Q: What does DFT-LDA give for orthorhombic HfZrGa2 in No. 38?
A: The formation energy per atom is -0.6 eV per atom.